Calculated properties

LC-ωPBE-D3(BJ)/SMD//B3LYP-D4 predicts that HF₂⁻/NH₄⁺ attack on the Si–O bond of Si(NH₂)₃–OSiH₃ (SiON cluster model) in water (associative route in 1 M pre-associated etchant with 3 extra explicit solvent waters) (remark: this method missed its lab check) has a Gibbs energy of the reactant complex relative to the separated reactants (25 °C) of 15.1 kJ/mol, a Gibbs energy of the first transition state relative to the separated reactants (Si-F forms, 25 °C) of 18.6 kJ/mol, a Gibbs energy of the first intermediate relative to the separated reactants (adduct, 25 °C) of -37.5 kJ/mol, a Gibbs energy of the second transition state relative to the separated reactants (H transfer, 25 °C) of -24.0 kJ/mol, a Gibbs energy of the second intermediate relative to the separated reactants (adduct, 25 °C) of -26.9 kJ/mol and a Gibbs energy of the third transition state relative to the separated reactants (Si-O forms and H transfer, 25 °C) of 9.3 kJ/mol.
HSE06-D3(BJ)//r²SCAN+rVV10 predicts that the etch step (*O)2SiF2 + HF(g) + H2O(g) → (*O)SiF3 + *OH + H2O(g) (HF breaking the Si-O back bond, with H2O as the proton's relay; once the site has reacted with 2 HF) on clean α-quartz SiO₂(0001) with siloxane-bridge termination (simulation box with 1.44 nm² in-plane area) (remark: r2SCAN+rVV10 missed its lab check on barriers) has an activation barrier (from the adsorbed state) of 0.40 eV, a transition-state energy (relative to the separated reactants) of -0.39 eV and a reverse barrier (from the adsorbed products) of 0.45 eV.
r²SCAN predicts that near-interface C_O plus H in an a-Al₂O₃/a-InGaZnO₄ stack (d_int = 1.2 Å (in a-InGaZnO₄, from interface #1)) (remark: one site in one model; shallow levels aren't counted; the passivant doesn't stay bonded at the defect; includes a wider rearrangement of the stack; its depth differs with its charge) has a stable charge with the Fermi level at the VBM of amorphous InGaZnO4 of 7 e and a stable charge with the Fermi level at the CBM of amorphous InGaZnO4 of 5 e.
DD-PBE0 on HSE06 geometries gives Al on Hf's site next to Al on Hf's site in HfO2 (Pca21) (charge -1, spin 1/2, about C1 symmetry, nucleus: Al with 6 O at 1.86 to 2.03 Å, part of the defect, 1.86 Å from the atom with the most spin) (remark: this charge is never the stable one; the electron may be partly the host's own) a quadrupole coupling eQVzz/h of ²⁷Al of -6.36 MHz and a net spin on the atom (in its Voronoi cell) of -0.009 electrons.
HSE06 on r²SCAN geometries gives an H atom (of a hydroxyl; nearest O at 0.991 and 1.66 Å; its O has Zn at 1.98 Å (which has 3 O), In at 2.30 Å (6 O), Zn at 2.40 Å (5 O)) at interstitial H (charge -1; as a hydroxyl; nearest metals Zn at 2.3 Å, In at 2.5 Å, Zn at 2.5 Å, Zn at 2.7 Å and In at 3.0 Å) in a-In-Zn-O (cation ratio In:Zn = 1:1) (remark: such values missed their lab check, which had only other elements; a learned potential made the glass; it may ionize in a larger cell; metals trap two of the electrons, and in HSE06 such forms are almost never as stable as charge +1; includes a lasting rearrangement of the glass) a quadrupole coupling C_Q of ²H of 0.211 MHz and a field-gradient asymmetry η of 0.13.
r²SCAN predicts that interstitial O near the interface of amorphous HfO2 on amorphous Al2O3 (3.2 Å into the amorphous HfO2 from interface 2, bonded to 1 Al + 1 Hf + 1 O at charge +2, bonded to 1 Al + 2 Hf at charge -2) (remark: one site in one model; a metastable level in HSE06; the glass itself may hold the carrier; its depth differs with its charge; the same calculation in HSE06 missed its lab check) has a transition level above valence band of amorphous HfO2 (-1/-2) of 0.65 eV.
harmonic transition-state theory on RPBE//rev-vdW-DF2 gives the reaction SiH4* → SiH3* + H* on Si-terminated PtSi(011) (axes b < a < c) precovered with 3.8 CH2CHCH2 per nm² (slab area 1.58 × 10⁻¹⁴ cm² per cell) (remark: the barrier may be too low, as DFT didn't follow the whole path; the reactant is unbound in this method, so this means little) a log10 of the forward rate constant in s⁻¹ (200 °C) of -0.8, a log10 of the forward rate constant in s⁻¹ (300 °C) of 1.1 and a log10 of the forward rate constant in s⁻¹ (400 °C) of 2.5.
PBEsol on HSE06 geometries predicts that the B-O pair (BGa–OAs) in GaAs (charge 0, spin 1/2, about C3v symmetry, nucleus: As with 4 Ga at 2.45 to 2.46 Å, 5.85 Å from the atom with the most spin, mean of 3 alike) (remark: this charge is never the stable one) has a quadrupole coupling eQVzz/h of ⁷⁵As of 6.73 MHz and a net spin on the atom (in its Voronoi cell) of 0.020 electrons.